formula; system; theory; remark; molecular adsorption energy (negative if bound) [eV]
bare Cu(110); butanethiol adsorbed, 1.08 nm² cell; optB88-vdW//r²SCAN+rVV10; not checked against measurements; -1.10
amorphous SiO2 with 4.1×10¹⁴ OH/cm²; Si2H6 adsorbed, 1.45 nm² cell; r²SCAN+rVV10; "not checked against measurements; one patch of a glass that a learned potential made; the slab has a lower form"; -0.51
bare ruthenium(0001); "bis(2,4-dimethylpentadienyl)ruthenium adsorbed on a full inhibitor layer of acetic acid (bound by AcOH → C2H3O2* + ½ H2; 7.6 per nm²), 1.57 nm² cell"; rev-vdW-DF2//r²SCAN+rVV10; not checked against measurements; -0.44
TiN(111), with a full layer of O in the places of the next N, and H on one O in three; pyridine adsorbed, 0.93 nm² cell; rev-vdW-DF2//r²SCAN+rVV10; not checked against measurements; -0.78
amorphous Al2O3 with 7.2 OH per nm²; "Mo(CO)6 adsorbed on a full inhibitor layer of HCOOH (bound by HCOOH + OH* → CHO2* + H2O; 4.5 per nm²), less one molecule per cell,, 1.11 nm² cell"; ωB97M-V//r²SCAN+rVV10; "not checked against measurements; one patch of a glass that a learned potential made; the slab has a lower form"; -0.75
bare tungsten(110); "tricarbonyl(trimethylenemethane)ruthenium adsorbed on a full inhibitor layer of acetic acid (bound by AcOH → C2H3O2* + ½ H2; 7.4 per nm²), less one molecule per cell,, 1.48 nm² cell"; r²SCAN+rVV10; not checked against measurements; -0.34
a-Si3N4 with 4.3 NH2/nm² and 4.3 NH/nm²; "Mo(CO)6 adsorbed on a full inhibitor layer of 2,2,6,6-tetramethyl-3,5-heptanedione (enol) (bound by Hthd + NH2* → C11H19O2* + NH3; 1.7 per nm²), less one molecule per cell,, 1.16 nm² cell"; r²SCAN+rVV10; "not checked against measurements; one patch of a glass that a learned potential made; the reference layer relaxed to a lower form; the slab has a lower form"; -0.66
bare molybdenum(110); "MoO2Cl2 adsorbed on a full inhibitor layer of chlorotrimethylsilane (bound by SiMe3Cl → SiC3H9* + Cl*; 2.0 per nm²), less one molecule per cell,, 1.54 nm² cell"; r²SCAN+rVV10; not checked against measurements; -5.47
amorphous HfO2 with 6.7×10¹⁴ OH/cm²; "bis(cyclopentadienyl)dimethylhafnium adsorbed on a full inhibitor layer of (dimethylamino)trimethylsilane (bound by SiMe3(NMe2) + H* → SiC3H9* + C2H7N; 2.5 per nm²), less one molecule per cell,, 1.19 nm² cell"; HSE06-D3(BJ)//r²SCAN+rVV10; "not checked against measurements; one patch of a glass that a learned potential made"; -1.28
amorphous TiO2 with 4.1×10¹⁴ OH/cm²; "MoCl5 adsorbed on a full inhibitor layer of (dimethylamino)trimethylsilane (bound by SiMe3(NMe2) + H* → SiC3H9* + C2H7N; 3.4 per nm²), less one molecule per cell,, 1.46 nm² cell"; optB88-vdW//r²SCAN+rVV10; "not checked against measurements; one patch of a glass that a learned potential made"; -1.03